r2SCAN+U predicts that Li6NiCo2O6F3 (C2/m) has a V/N of 8.1 A^3/atom.